DFT results

1. Sc3RhGa2 (P4/mmm, No. 123): SOGGA D(E) averaged from about 0.4 eV below to about 0.4 eV above EF 0.512 states/eV per atom
2. Cs2Sb (Pnma), neutral Sb vacancy (11-fold site), 48-atom cell, Cs-rich: DFT-LDA (remark: doubtful: it includes the strain energy of another functional's geometry) defect formation enthalpy ΔHf 0.39 eV